Within r2SCAN+rVV10 shifted to the HSE06 gap, Sr8P5F in I-4 is found to have a static refractive index n(0) of 2.62, an ε∞ of 6.85, a refractive index n (λ = 589 nm) of 3.09, a zero-frequency electronic birefringence Δn(0) of 0.086, a birefringence value (Δn) at λ = 589 nm of 0.309 and a direct-transition absorption onset at α = 1 × 10⁴ cm⁻¹ of 1.98 eV. monoclinic Gd₁₁Y₅O₂₄ in C2 was studied in r2SCAN shifted to the HSE06 gap, where its static refractive index n(0) equals 1.94, its ε∞ equals 3.75, its refractive index n (λ = 589 nm) equals 1.97, its zero-frequency electronic birefringence Δn(0) equals 0.000, its birefringence value (Δn) at λ = 589 nm equals 0.000 and its reciprocal dispersive power equals 42. Within r2SCAN+rVV10 shifted to the HSE06 gap, cubic In₅AlCl₈ in F-43m is found to have a static refractive index n(0) of 1.94, an ε∞ of 3.75, a refractive index n (λ = 589 nm) of 2.02, a reciprocal dispersive power of 14, a direct-transition absorption onset at α = 1 × 10⁴ cm⁻¹ of 4.00 eV and a calculated optical absorption onset relative to Eg of 0.18 eV. trigonal BaSn(SO₄)₂ in P-3 was studied in r2SCAN shifted to the HSE06 gap, where its static refractive index n(0) equals 1.74, its ε∞ equals 3.01, its refractive index n (λ = 589 nm) equals 1.76, its zero-frequency electronic birefringence Δn(0) equals 0.034, its birefringence value (Δn) at λ = 589 nm equals 0.032 and its reciprocal dispersive power equals 35. Within r2SCAN+rVV10 shifted to the HSE06 gap, cubic Fr₂AgAsI₆ in Fm-3m is found to have a static refractive index n(0) of 2.81, an ε∞ of 7.91, a refractive index n (λ = 589 nm) of 4.04, a direct-transition absorption onset at α = 1 × 10⁴ cm⁻¹ of 1.76 eV, a calculated optical absorption onset relative to Eg of 0.97 eV and a direct-transition absorption onset at α = 10 × 10⁴ cm⁻¹ of 1.96 eV. triclinic Li₃MnF₅ in P-1 was studied in r2SCAN+U shifted to the HSE06 gap, where its static refractive index n(0) equals 1.42, its ε∞ equals 2.03, its refractive index n (λ = 589 nm) equals 1.43, its zero-frequency electronic birefringence Δn(0) equals 0.007, its birefringence value (Δn) at λ = 589 nm equals 0.007 and its reciprocal dispersive power equals 90. Within r2SCAN shifted to the HSE06 gap+SOC, monoclinic AcIrH₄ in C2/c is found to have a static refractive index n(0) of 2.80, an ε∞ of 7.84, a refractive index n (λ = 589 nm) of 3.42, a zero-frequency electronic birefringence Δn(0) of 0.443, a birefringence value (Δn) at λ = 589 nm of 1.166 and a direct-transition absorption onset at α = 1 × 10⁴ cm⁻¹ of 2.00 eV. Within r2SCAN+U shifted to the HSE06 gap, synchysite-(Ce) (CaCe(CO₃)₂F) is found to have a static refractive index n(0) of 1.64, an ε∞ of 2.69, a refractive index n (λ = 589 nm) of 1.65, a zero-frequency electronic birefringence Δn(0) of 0.082, a birefringence value (Δn) at λ = 589 nm of 0.085 and a reciprocal dispersive power of 79.